DFT results

We ran hybrid DFT (HSE06) on Hg2Cd3Se5 in I-4m2 and found that its calculated energy gap is 0.79 eV.

We ran DFT (PBEsol) on Al4NiPtRu2 in P4/mmm (on the lattice of Co2PtNiAl4) and found that its density of states within about 0.2 eV of the Fermi energy is 0.426 states/eV per atom.

We ran SevenNet-l3i5 (machine-learned potential) on Ta5MoN6 in P-31m and found that its ΔH_f is -0.86 eV per atom.

We ran DFT (r2SCAN) on ZrSnSe4 in I-4 (+2% biaxial strain in the (001) plane) and found that its conduction-band effective mass is 0.67 mₑ.

When In3GaTe4 in I422 (at 1.5 GPa) is calculated with DFT (r2SCAN), the unit-cell parameter a is 8.280 Å, the cell parameter along the c axis is 7.103 Å, the density is 6.305 g/cm^3, the mean NN distance is 2.990 Å, the shortest Ga nearest-neighbour distance is 3.503 Å and the longest Ga–neighbour distance in the first coordination sphere is 3.551 Å.

When Nb3TaO8 in Cmmm is calculated with DFT (r2SCAN), the volume per atom is 11.8 Å³ per atom.

We ran HSE06@PBE on In4ZnMgO8 in F-43m and found that its calculated direct band gap is 3.142 eV.

When WTiO4 in I-4m2 is calculated with DFT (PBE), the volume per atom is 11.1 Å³ per atom.

We ran DFT (PBE) on CaCuH3 in Pm-3m and found that its volume per atom is 9.5 Å³ per atom.

We ran DFT (PBEsol) on hexagonal Li3Sb in P63/mmc (on the lattice of Li3Bi) and found that its mean NN distance is 2.742 Å and its average of the 11 shortest interatomic distances from the Sb site is 2.934 Å.

When Co2NiIn in I4/mmm (+2.4% biaxial strain in the (001) plane) is calculated with DFT (PBE), the calculated energy gap is 0.00 eV.

When ScAlO3 in R3c is calculated with DFT (PBEsol), the ΔH_f is -3.34 eV per atom.